Computed values

compound & case & method & remark & C 1s XPS peak position on a binding-energy scale zeroed at the adsorbate-free surface's vacuum level and calibrated with one measured line [eV] \\
\hline
dehydrated amorphous SiO$_{2}$ surface exposing strained silicon atoms and bearing 1.4 free OH groups per square nanometer & C atom (in C5H9O2; bonded to 3 H and C; one of 3 alike) of reacted tBuCOOH (split into C5H9O2 (on Si) and H (on O)), at a coverage of 0.69/nm² & PBEsol ΔSCF on r²SCAN+rVV10 geometries & its lab check passed, but had no case like this; one small patch, and a learned potential made the glass; the surface is metastable, as it has a lower form; other products may be lower & 290.70 \\